We ran r2SCAN+rVV10 on the (100) surface of GdHg$_{11}$PSe$_4$S$_7$ (space group Pc) and found that its surface energy is 0.33 J/m².